Calculated properties

Q: What does revTPSS give for BiSb$_{3}$S$_{3}$Te$_{3}$ (Imm2, orthorhombic) (remark: doubtful: it includes the strain energy of another functional's geometry)?
A: The energy of formation is 0.0 eV per atom.

Q: What does PET-OMat-S (machine-learned potential) give for MoNb$_{8}$ (I4/mmm, tetragonal)?
A: The energy of formation is 0.0 eV per atom.

Task: estimate the DFT-r2SCAN result for Pb3Sc2Cr2As2O5 (I4/mmm) (remark: doubtful: it includes the strain energy of another functional's geometry).
Answer: energy of formation -1.7 eV per atom

Task: estimate the DFT-PBEsol result for BeCu2SiTeSe3 (Pm).
Answer: energy of formation -0.2 eV per atom

Q: What does DFT-r2SCAN give for URh2Si2 (P4/nmm) (remark: doubtful)?
A: The energy of formation is -0.9 eV per atom.

Q: What does DFT-HSE06 give for Co$_{2}$PbF$_{6}$ (P-31m, trigonal) (remark: doubtful: it includes the strain energy of another functional's geometry)?
A: The energy of formation is -2.5 eV per atom.

Q: What does DFT-PBEsol give for TlNiSe (C2/m, monoclinic)?
A: The energy of formation is -0.2 eV per atom.

Task: estimate the MACE-MPA-0 (machine-learned potential) result for FeMnV (P4/nmm, tetragonal).
Answer: energy of formation -0.1 eV per atom

Task: estimate the DFT-PBEsol result for OsBa$_{2}$N$_{2}$ (I4/mmm, tetragonal) (remark: doubtful).
Answer: energy of formation -0.5 eV per atom

Q: What does rSCAN give for MnRb$_{2}$F$_{5}$ (P4/mmm, tetragonal) (remark: doubtful: it includes the strain energy of another functional's geometry)?
A: The energy of formation is -3.0 eV per atom.

Task: estimate the DFT-PBEsol result for BiCu$_{2}$CeO$_{2}$Se$_{2}$ (P4mm, tetragonal).
Answer: energy of formation -1.3 eV per atom

Task: estimate the DFT-r2SCAN result for Ru$_{8}$Co (I4/mmm, tetragonal).
Answer: energy of formation 0.2 eV per atom